Computed values

Task: estimate the Meep, on r²SCAN+U with the gap of HSE06 result for pseudobrookite cobalt dititanate.
Answer: WGP ER (λ = 248 nm) 21.3 dB and wire-grid transmission for the passed polarisation at 248 nm 51 %

Task: estimate the Meep, on r²SCAN+rVV10 result for Sr3Pd2Bi3 (Cmcm).
Answer: WGP ER (λ = 248 nm) 24.0 dB and wire-grid transmission for the passed polarisation at 248 nm 44 %

Task: estimate the Meep, on r²SCAN result for Zn₂Mg (I4₁/amd).
Answer: WGP ER (λ = 248 nm) 13.2 dB and wire-grid transmission for the passed polarisation at 248 nm 47 %

Q: What does Meep, on r²SCAN with the gap of HSE06 give for Ti₆Ba₂O₁₃ (C2/m)?
A: The WGP ER (λ = 248 nm) is 11.1 dB and the wire-grid transmission for the passed polarisation at 248 nm is 67 %.

Task: estimate the Meep, on r²SCAN with the gap of HSE06 result for Zn₃MgO₄ (Cm).
Answer: WGP ER (λ = 248 nm) 4.6 dB and wire-grid transmission for the passed polarisation at 248 nm 77 %

Task: estimate the Meep, on r²SCAN with the gap of HSE06 result for Sn₂Ca₅As₆ (Pbam).
Answer: WGP ER (λ = 248 nm) 33.5 dB and wire-grid transmission for the passed polarisation at 248 nm 45 %

Task: estimate the Meep, on r²SCAN with the gap of HSE06 result for Sr2Ti6O13 (C2/m).
Answer: WGP ER (λ = 248 nm) 9.4 dB and wire-grid transmission for the passed polarisation at 248 nm 71 %

Q: What does Meep, on r²SCAN give for PtSc₂ (Pnma)?
A: The WGP ER (λ = 248 nm) is 32.6 dB and the wire-grid transmission for the passed polarisation at 248 nm is 45 %.

Task: estimate the Meep, on r²SCAN+rVV10 result for As₃Te₂ (R3̄m).
Answer: WGP ER (λ = 248 nm) 22.6 dB and wire-grid transmission for the passed polarisation at 248 nm 55 %

Q: What does Meep, on r²SCAN+U give for V₃Fe₂CuO₁₂ (P1̄) (gap: own, wavelength: 248, period: 100, width: 30, height: 150)?
A: The WGP ER (λ = 248 nm) is 20.2 dB and the wire-grid transmission for the passed polarisation at 248 nm is 49 %.

Q: What does Meep, on r²SCAN with the gap of HSE06 give for barium bismuth tantalate (Fmm2)?
A: The WGP ER (λ = 248 nm) is 4.4 dB and the wire-grid transmission for the passed polarisation at 248 nm is 86 %.

Q: What does Meep, on r²SCAN+U with the gap of HSE06 give for Cs2V5O13 (I4mm)?
A: The WGP ER (λ = 248 nm) is 11.4 dB and the wire-grid transmission for the passed polarisation at 248 nm is 67 %.

Q: What does Meep, on r²SCAN+D4 give for LaHg2 (P6/mmm)?
A: The WGP ER (λ = 248 nm) is 21.2 dB and the wire-grid transmission for the passed polarisation at 248 nm is 44 %.

Q: What does Meep, on r²SCAN+U give for FeCuAg₂O₄ (P2/m) (gap: own, wavelength: 248, period: 100, width: 30, height: 150)?
A: The WGP ER (λ = 248 nm) is 27.4 dB and the wire-grid transmission for the passed polarisation at 248 nm is 45 %.

Task: estimate the Meep, on r²SCAN with the gap of HSE06 result for GeTe (Pnma) (gap: HSE06, wavelength: 248, period: 100, width: 30, height: 150).
Answer: WGP ER (λ = 248 nm) 28.9 dB and wire-grid transmission for the passed polarisation at 248 nm 53 %

Q: What does Meep, on r²SCAN+U give for tetragonal SFMO (I4/m)?
A: The WGP ER (λ = 248 nm) is 19.1 dB and the wire-grid transmission for the passed polarisation at 248 nm is 50 %.

Task: estimate the Meep, on PBEsol result for BiTi₂ (I4/mmm) (gap: HSE06, wavelength: 248, period: 100, width: 30, height: 150).
Answer: WGP ER (λ = 248 nm) 32.2 dB and wire-grid transmission for the passed polarisation at 248 nm 48 %

Task: estimate the Meep, on r²SCAN+U with the gap of HSE06 result for Fe₁₅O₁₆ (P1).
Answer: WGP ER (λ = 248 nm) 15.8 dB and wire-grid transmission for the passed polarisation at 248 nm 59 %

Q: What does Meep, on r²SCAN+U with the gap of HSE06 give for VP₂O₇ (P2₁)?
A: The WGP ER (λ = 248 nm) is 9.7 dB and the wire-grid transmission for the passed polarisation at 248 nm is 62 %.

Task: estimate the Meep, on r²SCAN result for Ag₃Pd₆Ge (P2₁/m).
Answer: WGP ER (λ = 248 nm) 18.9 dB and wire-grid transmission for the passed polarisation at 248 nm 42 %

Task: estimate the Meep, on r²SCAN+U with the gap of HSE06 result for dysprosium orthoferrite (Pm3̄m).
Answer: WGP ER (λ = 248 nm) 4.0 dB and wire-grid transmission for the passed polarisation at 248 nm 82 %

Task: estimate the Meep, on r²SCAN result for Sn₄Au₄Rb (P4₂/nmc).
Answer: WGP ER (λ = 248 nm) 12.7 dB and wire-grid transmission for the passed polarisation at 248 nm 38 %

Task: estimate the Meep, on r²SCAN with the gap of HSE06 result for RuLiO₂ (C2/m).
Answer: WGP ER (λ = 248 nm) 6.3 dB and wire-grid transmission for the passed polarisation at 248 nm 76 %

Task: estimate the an index that was given by hand result for Mn₅SiB₂ (I4/mcm) (gap: HSE06, wavelength: 248, period: 100, width: 30, height: 150) (remark: with an index that was given by hand).
Answer: WGP ER (λ = 248 nm) 26.2 dB, wire-grid transmission for the passed polarisation at 248 nm 46 %, 248 nm refractive index (RI) of the film 1.82 and k (film, λ = 248 nm) 2.19